Mn2Co2Ni2SnGe (space group P-4m2), element: Ni by r²SCAN → mean screening shift of Ni 2p3/2 -0.41 eV